First-principles data

With PBEsol+D3(BJ), we obtain for AgAsCs₂ (Cmcm) an energy of formation of -0.39 eV/atom.
With r2SCAN meta-GGA, we obtain for AgCd₂InS₄ (I-42m) an energy of formation of -0.71 eV/atom.
Calculations on MoTaW₃ (I4mm) with HSE06 hybrid DFT (remark: doubtful: it includes the strain energy of another functional's geometry) yield an energy of formation of -0.09 eV/atom.
With MACE-MPA-0 (machine-learned potential), we obtain for MnPtRhSc (F-43m) an energy of formation of -0.74 eV/atom.